Simulation summary

At the PBE level, ZrMoTi6S16 [Immm] shows a DOS within ~0.4 eV of E_F of 0.354 states/eV per atom and a ΔH_mix relative to ZrTi3S8 (Cmmm) and MoTi3S8 (Cmmm) of 4.594 meV per atom.
According to PBE, NbMoSe4 [Pmma] (remark: doubtful) has a DOS within ~0.4 eV of E_F of 0.515 states/eV per atom.
At the PBE level, α′-Ag3In [Pm-3m] shows a DOS within ~0.4 eV of E_F of 0.320 states/eV per atom.
At the rev-vdW-DF2 level, TiSnS3Te [P3m1] (under -0.5% of biaxial strain in the (0001) plane (on the ordered crystal's own axes)) shows a DOS within ~0.4 eV of E_F of 0.222 states/eV per atom.
At the rSCAN level, W at the vanadium position (W_V) in VTaC2 [R-3m] (25% W) shows a DOS within ~0.4 eV of E_F of 0.385 states/eV per atom.
At the PBEsol level, TiSiGe [P2/c] shows a DOS within ~0.4 eV of E_F of 0.355 states/eV per atom.
According to r2SCAN, Sn substituting for Ge in diamond-cubic Ge [Fd-3m] (1 in 32) has a DOS within ~0.4 eV of E_F of 0.019 states/eV per atom.
At the revTPSS level, Mo at the Ti position (MoTi) in rock salt titanium monocarbide (1 in 16) shows a DOS within ~0.4 eV of E_F of 0.224 states/eV per atom.
At the LDA level, a neutral N antisite on the C site (NC) in Nb3CN2 [P-6m2] (24-atom cell) shows a DOS within ~0.4 eV of E_F of 0.374 states/eV per atom.
According to PBE, Ti2InN3 [P-3m1] has a DOS within ~0.4 eV of E_F of 0.284 states/eV per atom.
According to r2SCAN, Pt4Al3Ge [R3] has a DOS within ~0.4 eV of E_F of 0.225 states/eV per atom.
At the optB88-vdW level, Ru2Al3 [I4/mmm] shows a DOS within ~0.4 eV of E_F of 0.314 states/eV per atom.
According to PBEsol, a neutral Li antisite on the Hg site (LiHg) (14-fold site) in Li4MgHg2Ge [R3m] (32-atom cell) has a DOS within ~0.4 eV of E_F of 0.261 states/eV per atom.
According to PBE, a neutral Al antisite on the Au site (AlAu) in AuCuAl4 [I422] (24-atom cell) has a DOS within ~0.4 eV of E_F of 0.299 states/eV per atom.
According to rev-vdW-DF2, a neutral Mo vacancy (VMo) in TaMoSe4 [P-6m2] (24-atom cell) has a DOS within ~0.4 eV of E_F of 0.722 states/eV per atom.
According to PBE, a neutral As antisite on the Ga site (AsGa) (next to 1 As and 3 Sb) in CuPt-ordered GaAs0.5Sb0.5 (28-atom cell) has a DOS within ~0.4 eV of E_F of 0.136 states/eV per atom.